| Formula | Space group | Method | Bulk modulus B0 [GPa] |
|---|---|---|---|
| Ti2NiAl2 | R3m | SevenNet-0 (machine-learned potential) | 114 |
| FePd6Ni | P4/mmm | MACE-MPA-0 (machine-learned potential) | 167 |
| Ag6Cu2Zn | Fmmm | PET-OMat-S (machine-learned potential) | 97 |
| Sn4Ge2STe5 | P3m1 | MACE-MPA-0 (machine-learned potential) | 22 |